First-principles data

With GGA-PBEsol, we obtain for BaSrSiO4 (P21/m) a computed maximum gap around the Fermi energy of 4.683 eV and a computed HOMO-LUMO gap of 4.683 eV. With r²SCAN+SOC, we obtain for the (11-20) facet of SrZn3 intermetallic (R-3m) (4.3 Å film) a surface formation energy of 0.84 J m⁻².